First-principles data

When the (010) surface of Hf2NiCu (Amm2) (4.8 Å film) is calculated with optB88-vdW, the near-Fermi-level density of states (DOS, window half-width ≈ 0.2 eV) is 0.901 states/eV per atom.

We ran PBE on ordered Ga0.75Al0.25P (Amm2, #38) and found that its unit cell dimension a is 3.897 Å, its cell length b is 7.788 Å and its cell length c is 11.01 Å.